Calculated properties

Within HSE06 on r2SCAN geometries, a Zn atom (bonded to 5 O; 3.55 Å from the defect) at interstitial H (charge +1; as a hydroxyl; nearest metals Ga at 2.3 Å, In at 2.5 Å, Ga at 2.5 Å, Zn at 2.6 Å and Ga at 2.7 Å) in a-InGaZnO<sub>4</sub> model prepared by cooling at 270 K/ps (remark: such values missed their lab check; a learned potential made the glass; the sign means little, as η is near 1) is found to have a zinc-67 quadrupolar coupling C_Q of -19.4 MHz.